{"formula": "ScGe2SbSe5", "case": "ultrathin sheet, biaxially strained in plane by -3%", "xc": "GGA-PBEsol", "ΔE vs. the undeformed cell [meV per atom]": 15.59, "average in-plane stress σ2D (+ tensile, − compressive) [N/m]": -5.810}